Simulation summary

We ran PBEsol ΔSCF on r2SCAN+rVV10 geometries on a surface N atom (bonded to 2 H, and to O of the adsorbate; 1.2 Å above the adsorbate-free surface's top heavy atom) beside reacted atomic O (turned into H2NO (with NH2 from the slab, on Hf)) on aminated m-HfO2(001) surface with bridging NH2 and bridging OH coverages of 3.8 and 3.8 nm⁻², respectively (coverage 0.95 per nm²) (remark: its lab check passed, but had no case like this; the surface is metastable, as it has a lower form; other products may be lower) and found that its core-level N 1s binding energy (from the vacuum level of the adsorbate-free surface, calibrated to one measured line) is 404.65 eV. When a surface N atom (bonded to H and 2 Si; 0.3 Å below the adsorbate-free surface's top heavy atom) beside reacted HfCp(NMe2)3 (split into C11H22HfN3 (on N and Si) and H (on N)) on bare β-Si3N4(0001) (coverage 0.67 per nm²) is calculated with PBEsol ΔSCF on r2SCAN+rVV10 geometries (remark: its lab check passed, but had no case like this; the surface is metastable, as it has a lower form; other products may be lower), the core-level N 1s binding energy (from the vacuum level of the adsorbate-free surface, calibrated to one measured line) is 404.45 eV and the core-level N 1s binding-energy shift (relative to the substrate's own line) is 1.64 eV. When a surface N atom (bonded to 4 Ta, and to Si of the adsorbate; 0.2 Å above the adsorbate-free surface's top heavy atom) beside intact adsorbed SiH(NMe2)3 on distorted cubic TaN(100) without adsorbates (coverage 0.65 per nm²) is calculated with PBEsol ΔSCF on r2SCAN+rVV10 geometries (remark: its lab check passed, but had no case like this; the thin slab distorts; the surface is metastable, as it has a lower form; the slab is probably too thin, so it may be 0.4 eV off), the core-level N 1s binding energy (from the Fermi level, calibrated to one measured line) is 398.25 eV and the core-level N 1s binding-energy shift (relative to the substrate's own line) is -0.39 eV. When an N atom (bonded to 3 C; one of 2 alike) of intact adsorbed 1,3-dimethylimidazol-2-ylidene on hydroxylated anatase TiO2(001) surface (4.7 terminal OH/nm²) (coverage 0.78 per nm²) is calculated with HSE06 ΔSCF on r2SCAN+rVV10 geometries (remark: the real surface's full reconstruction is left out; at best metastable, as a reacted form is lower), the core-level N 1s binding energy (from the vacuum level of the adsorbate-free surface, calibrated to one measured line) is 406.51 eV. When an N atom (bonded to 2 C and Zr; N-C 1.45 to 1.46 Å, N-Zr 2.08 Å) of intact adsorbed Zr(NEtMe)4 on bare Cu(111) surface (coverage 0.67 per nm²) is calculated with PBEsol ΔSCF on r2SCAN+rVV10 geometries (remark: its lab check passed, but had no case like this; the hole is probably overscreened in this small cell; a charge-transfer final state, so the main line may lie higher), the core-level N 1s binding energy (from the Fermi level, calibrated to one measured line) is 397.97 eV. We ran r2SCAN ΔSCF on r2SCAN+rVV10 geometries on an N atom (in C4H12NSi; bonded to 2 C and Si) of the adsorbed product of the step Ge-H* + SiH2(NEt2)2 → Ge-SiH2(NEt2)* + HNEt2 on Ge(100)-(2×1) with two H atoms per dimer, one at each end (coverage 0.78 per nm²) (remark: its lab check passed, but had no case like this; the product may have lower forms) and found that its core-level N 1s binding energy (from the vacuum level of the adsorbate-free surface, calibrated to one measured line) is 402.83 eV. When an N atom (in C10H24N3W; bonded to C and W; accepting an H bond from O; one of 2 alike) of the adsorbed product of the step O-H* + W(NtBu)2(NMe2)2 → O-W(NtBu)2(NMe2)* + HNMe2 on α-Al2O3 (0001) (hydroxylated, bridging OH: 15.3 nm⁻²) (coverage 0.73 per nm²) is calculated with HSE06 ΔSCF on r2SCAN+rVV10 geometries (remark: its lab check passed, but had no case like this; the product may have lower forms), the core-level N 1s binding energy (from the vacuum level of the adsorbate-free surface, calibrated to one measured line) is 400.52 eV. We ran r2SCAN ΔSCF on r2SCAN+rVV10 geometries on an N atom (bonded to H, C and N) of intact adsorbed 1,2,4-triazole on non-crystalline SiO2 carrying 4.1 fluorine atoms per nm² of surface (coverage 0.69 per nm²) (remark: its lab check passed, but had no case like this; one small patch, and a learned potential made the glass; the surface is metastable, as it has a lower form) and found that its core-level N 1s binding energy (from the vacuum level of the adsorbate-free surface, calibrated to one measured line) is 408.51 eV. We ran PBEsol ΔSCF on r2SCAN+rVV10 geometries on an N atom (in C8H26HfN4; bonded to 2 C and Hf; one of 2 alike) of reacted Hf(NMe2)4 (turned into C8H26HfN4 (with H2 from the slab, on O)) on hydroxylated monoclinic ZrO2(001), with 7.5 bridging OH per nm² (coverage 0.93 per nm²) (remark: its lab check passed, but had no case like this; other products may be lower) and found that its core-level N 1s binding energy (from the vacuum level of the adsorbate-free surface, calibrated to one measured line) is 402.78 eV. When an N atom (in C9H17N2Zr; bonded to 2 C and Zr, and to Ti of the surface; one of 2 alike) of the adsorbed product of the step ZrCp(NMe2)3 → Zr(C5H5)(NMe2)2* + NMe2* on bare TiN (100) substrate (coverage 0.86 per nm²) is calculated with r2SCAN ΔSCF on r2SCAN+rVV10 geometries (remark: its lab check passed, but had no case like this; the program warned about the relaxation's electronic state; the product may have lower forms), the core-level N 1s binding energy (from the Fermi level, calibrated to one measured line) is 399.01 eV, the core-level N 1s binding-energy shift (relative to the substrate's own line) is 1.80 eV, the initial-state part of the N 1s shift (relative to the substrate's own line) is 0.76 eV and the final-state (screening) part of the N 1s shift (relative to the substrate's own line) is 1.04 eV. We ran r2SCAN ΔSCF on an N atom (bonded to 5 Ti at 2.05 to 2.10 Å; 2.2 Å from the defect's centre; 4.2 Å into the electrode from the electrode's outer plane) at a Ti vacancy (4.2 Å into the electrode from the electrode's outer plane) in a stack of m-phase HfO2(010) film between TiN(001) contacts with 3.7 added oxygen atoms per square nanometer (remark: atoms' shifts narrowly missed their lab check; one small model of the interface) and found that its core-level N 1s binding energy (from the Fermi level, calibrated to one measured line) is 396.56 eV and its core-level N 1s binding-energy shift (relative to the mean line inside the electrode without the defect) is -0.60 eV. When an N atom (in NH2; bonded to 2 H, and to 2 W of the surface) of the adsorbed product of the step NH3 → NH2* + H* (NH3 dissociates at a bond to H) on bare W(110) surface (coverage 0.88 per nm²) is calculated with PBEsol ΔSCF on r2SCAN+rVV10 geometries (remark: its lab check passed, but had no case like this; the product may have lower forms), the core-level N 1s binding energy (from the Fermi level, calibrated to one measured line) is 398.34 eV. When an N atom (bonded to 2 C and Hf) of intact adsorbed Hf(NEtMe)4 on bare MgO(100) (coverage 0.71 per nm²) is calculated with PBEsol ΔSCF on r2SCAN+rVV10 geometries (remark: its lab check passed, but had no case like this), the core-level N 1s binding energy (from the vacuum level of the adsorbate-free surface, calibrated to one measured line) is 401.94 eV. When an N atom (in C8H20N2OTa; bonded to 2 C and Ta) of the adsorbed product of the step O-Ta(NtBu)(NEt2)2* + H2O → O-Ta(NtBu)(NEt2)(OH)* + HNEt2 (earlier: Ta(NtBu)(NEt2)3 binds at O-H and loses NEt2 as HNEt2) on amorphous Ta2O5 with a surface OH density of 4.7 nm⁻² (coverage 0.79 per nm²) is calculated with HSE06 ΔSCF on r2SCAN+rVV10 geometries (remark: its lab check passed, but had no case like this; one small patch, and a learned potential made the glass; the surface is metastable, as it has a lower form; the product may have lower forms), the core-level N 1s binding energy (from the vacuum level of the adsorbate-free surface, calibrated to one measured line) is 402.99 eV. When an N atom (bonded to 2 C and Zr; one of 2 alike) of intact adsorbed Zr(NEtMe)4 on clean NiSi(010) (Pnma setting, b the shortest axis) (coverage 0.44 per nm²) is calculated with RPBE ΔSCF on r2SCAN+rVV10 geometries (remark: its lab check passed, but had no case like this; the thin slab distorts; the surface is metastable, as it has a lower form; partly dissociated, with a bond stretched by over 18%), the core-level N 1s binding energy (from the Fermi level, calibrated to one measured line) is 397.98 eV. We ran r2SCAN ΔSCF on r2SCAN+rVV10 geometries on an N atom (in C2H6N; bonded to 2 C, and to 2 Ir of the surface) of the adsorbed product of the step Ti(NMe2)3* → Ti(NMe2)2* + NMe2* (earlier: Ti(NMe2)4 dissociates at its bond to NMe2) on bare Ir(111) surface (coverage 0.98 per nm²) (remark: its lab check passed, but had no case like this; the product may have lower forms) and found that its core-level N 1s binding energy (from the Fermi level, calibrated to one measured line) is 398.68 eV. We ran r2SCAN ΔSCF on r2SCAN+rVV10 geometries on an N atom (in C8H24N4Ta; bonded to 2 C and Ta; one of 4 alike) of the adsorbed product of the step O-H* + Ta(NMe2)5 → O-Ta(NMe2)4* + HNMe2 on hydroxylated β-Ga2O3(010) (5.8 terminal OH/nm², 5.8 bridging OH/nm²) (coverage 0.73 per nm²) (remark: its lab check passed, but had no case like this; the product may have lower forms) and found that its core-level N 1s binding energy (from the vacuum level of the adsorbate-free surface, calibrated to one measured line) is 402.20 eV. When a surface N atom (bonded to 2 H and Al, and to W of the adsorbate; donating an H bond to N; 0.2 Å above the adsorbate-free surface's top heavy atom) beside reacted WF6 (split into F5H2NW (with NH2 from the slab, on N) and F (on Al)) on NH2/H-terminated AlN(10-10) (one NH2 on each top-layer Al, one H on each top-layer N) (coverage 1.08 per nm²) is calculated with PBEsol ΔSCF on r2SCAN+rVV10 geometries (remark: its lab check passed, but had no case like this; other products may be lower), the core-level N 1s binding energy (from the vacuum level of the adsorbate-free surface, calibrated to one measured line) is 402.53 eV and the core-level N 1s binding-energy shift (relative to the substrate's own line) is 1.59 eV. When an N atom (in a molecule with no bond to the surface; bonded to 3 H; accepting an H bond from O, donating an H bond to O) of intact adsorbed NH3 on Si(100)-(2×1) slab with one OH at the same end of every dimer in a row and one H at the opposite end (coverage 0.85 per nm²) is calculated with PBEsol ΔSCF on r2SCAN+rVV10 geometries (remark: the surface is metastable, as it has a lower form), the core-level N 1s binding energy (from the vacuum level of the adsorbate-free surface, calibrated to one measured line) is 404.12 eV. We ran PBEsol ΔSCF on r2SCAN+rVV10 geometries on an N atom (in C4H13N2OZr; bonded to 2 C and Zr) of the adsorbed product of the step O-Zr(NMe2)3* + H2O → O-Zr(NMe2)2(OH)* + HNMe2 (earlier: Zr(NMe2)4 binds at O-H and loses NMe2 as HNMe2) on amorphous InGaZnO4 with a surface OH density of 6.9 nm⁻² (coverage 0.86 per nm²) (remark: its lab check passed, but had no case like this; one small patch, and a learned potential made the glass; the surface is metastable, as it has a lower form; the product may have lower forms) and found that its core-level N 1s binding energy (from the vacuum level of the adsorbate-free surface, calibrated to one measured line) is 402.70 eV. We ran PBEsol ΔSCF on r2SCAN+rVV10 geometries on a surface N atom (bonded to 3 Ga, and to Zr of the adsorbate; 0.1 Å below the adsorbate-free surface's top heavy atom; one of 2 alike) beside intact adsorbed ZrCl4 on bare GaN (10-10) substrate (coverage 1.01 per nm²) (remark: its lab check passed, but had no case like this) and found that its core-level N 1s binding energy (from the vacuum level of the adsorbate-free surface, calibrated to one measured line) is 402.06 eV and its core-level N 1s binding-energy shift (relative to the substrate's own line) is -0.02 eV. When a surface N atom (bonded to 2 H and 2 Si; donating an H bond to N, donating an H bond to O, donating an H bond to S; 2.1 Å below the adsorbate-free surface's top heavy atom) beside reacted MeSO3H (split into CH3O3S (with no bond to the surface) and H (on N)) on amorphous Si2N2O surface with NH2, OH and NH densities of 1.7, 3.4 and 3.4 nm⁻², respectively (coverage 0.85 per nm²) is calculated with PBEsol ΔSCF on r2SCAN+rVV10 geometries (remark: its lab check passed, but had no case like this; one small patch, and a learned potential made the glass; the surface is metastable, as it has a lower form; other products may be lower), the core-level N 1s binding energy (from the vacuum level of the adsorbate-free surface, calibrated to one measured line) is 404.25 eV and the core-level N 1s binding-energy shift (relative to the substrate's own line) is 1.96 eV. We ran PBEsol ΔSCF on r2SCAN+rVV10 geometries on an N atom (bonded to 2 C and Si; one of 2 alike) of intact adsorbed SiH2(NEt2)2 on bare Ru(0001) (coverage 0.63 per nm²) (remark: its lab check passed, but had no case like this; at best metastable, as a reacted form is lower) and found that its core-level N 1s binding energy (from the Fermi level, calibrated to one measured line) is 398.38 eV. We ran HSE06 ΔSCF on r2SCAN+rVV10 geometries on an N atom (in C6H18N3Ta; bonded to 2 C and Ta; N-C 1.44 Å, N-Ta 2.08 Å; one of 2 alike) of the adsorbed product of the step O-H* + O-Ta(NMe2)4* → (O)2Ta(NMe2)3* + HNMe2 (earlier: Ta(NMe2)5 binds at O-H and loses NMe2 as HNMe2) on hydroxyl-covered hexagonal La2O3(0001) bearing 10.0 OH groups per square nanometer (coverage 0.83 per nm²) (remark: its lab check passed, but had no case like this; one of several forms of this termination; the surface is metastable, as it has a lower form; the product may have lower forms; a little less sure, as it converged slowly) and found that its core-level N 1s binding energy (from the vacuum level of the adsorbate-free surface, calibrated to one measured line) is 400.81 eV.